Simulation summary

Bi2S2Te [C2/m] by LDA (VWN) -> calculated E$_{gap}$ 1.02 eV
MoSTe [R3m], +2% biaxial strain in the (0001) plane by GW (G0W0 from r²SCAN) -> calculated E$_{gap}$ 0.69 eV
4H-Ge [P63/mmc], -1.6% uniaxial strain along [11-20] by r²SCAN0 -> calculated E$_{gap}$ 1.40 eV
Co$_2$B [I4/mcm], +1.6% biaxial strain in the (001) plane, other dimensions held by PBEsol+DMFT -> calculated E$_{gap}$ 0.00 eV; vs experiment: unstrained Co2B (I4/mcm): band gap = 0 eV (a metal, no gap)
In$_3$SnPb$_2$Sb$_3$ [R3] by PBEsol -> calculated E$_{gap}$ 0.00 eV
Ag2In4Ni2BiSb3 [C2] by r2SCAN -> calculated E$_{gap}$ 0.00 eV
PbTi$_2$O$_5$ [Pmmn], on the lattice of CaTi2O5 by DSH -> calculated E$_{gap}$ 4.38 eV
TiMoAl$_4$ [Amm2] by r2SCAN -> calculated E$_{gap}$ 0.00 eV
ordered MgSiP$_{0.5}$Sb$_{0.5}$As [C2], +3% biaxial strain in the (001) plane by r2SCAN -> calculated E$_{gap}$ 1.25 eV
VCoSb [F-43m], at 2.5 GPa by PBEsol+DMFT -> calculated E$_{gap}$ 0.00 eV
CsAlH$_2$ [Cmcm] by HSE06 -> calculated E$_{gap}$ 1.41 eV
LiSrP [R-3m] by evGW@r²SCAN -> calculated E$_{gap}$ 2.31 eV
FeCoB$_2$ [Imm2], on the lattice of FeRuB2 by HISS -> calculated E$_{gap}$ 0.00 eV
MgCd2ZnS4 [R3m] by PBEsol -> calculated E$_{gap}$ 1.40 eV
1T-TaSe$_2$, +2% uniaxial strain along [1-100], other dimensions held by HSE06+D3(BJ) -> calculated E$_{gap}$ 0.00 eV; vs experiment: unstrained TaSe2 (2H, P63/mmc): band gap = 0 eV (a metal, no gap)
KMgAs [P4/nmm] by GW (G0W0 from HSE06) -> calculated E$_{gap}$ 2.41 eV